| Formula | Symmetry | Case | Theory | Net spin on the atom (in its Voronoi cell) [electrons] |
|---|---|---|---|---|
| monoclinic HfO₂ | - | Al–Cu complex (Al(Hf)–Cuᵢ), charge +1, spin 1/2, about C1 symmetry, nucleus: Hf with 7 O at 2.04 to 2.22 Å, 3.88 Å from the atom with the most spin | PBEsol on HSE06 geometries | 0.004 |
| 4H-SiC | P6₃mc | F-for-C substitution complexed with a vanadium-for-Si substitution, 4H polytype, charge 0, spin 1, on the hexagonal site of Si and the quasi-cubic site of C, about Cs symmetry, nucleus: Si with 4 C at 1.85 to 1.91 Å, 3.07 Å from the atom with the most spin, mean of 2 alike | DD-PBE0 on HSE06 geometries | 0.010 |